Simulation summary

At the hybrid DFT (HSE06) level, Ca(VO)2(PO4)2 [Fdd2, orthorhombic] shows a computed minimum direct energy gap of 3.29 eV.

According to hybrid DFT (HSE06), In2AlSbSe6 [C2/c, monoclinic] has a computed minimum direct energy gap of 1.91 eV, a computed fundamental gap including spin–orbit effects of 1.82 eV and a computed direct gap E_g,dir with spin-orbit coupling included of 1.87 eV.

At the hybrid DFT (HSE06) level, LiScSi2O6 [P2_1/c, monoclinic] shows a computed minimum direct energy gap of 7.20 eV and a computed fundamental gap including spin–orbit effects of 7.06 eV.

According to DFT (r2SCAN), Na6(PO4)2·H2O [C2/c] has a computed minimum direct energy gap of 5.38 eV.